Mo1 O5 Te1 [Cc, monoclinic] / r2SCAN shifted to the HSE06 gap / refractive index at 589 nm (along b): 2.30 / refractive index at 589 nm (at 21° from c): 2.33 / refractive index at 589 nm (at 43° from a): 2.57
C10H7F2MnO2 [P-1, triclinic] / r2SCAN+rVV10 shifted to the HSE06 gap / refractive index at 589 nm (at 33° from c): 1.77 / refractive index at 589 nm (at 33° from b): 1.83 / refractive index at 589 nm (at 29° from a): 1.89
C13H13NO3S [P2_1, monoclinic] / r2SCAN+rVV10 shifted to the HSE06 gap / refractive index at 589 nm (at 41° from c): 1.75 / refractive index at 589 nm (at 37° from a): 1.79 / refractive index at 589 nm (along b): 1.82
MnGeO3 [C2/c] / r2SCAN+U shifted to the HSE06 gap / refractive index at 589 nm (at 39° from c): 1.90 / refractive index at 589 nm (along b): 1.91 / refractive index at 589 nm (at 50° from a): 1.93 [expt.: MnGeO3 (orthopyroxene (enstatite type), Pbca): refractive index 1.834 (single crystal, at 589 nm, greatest principal value)]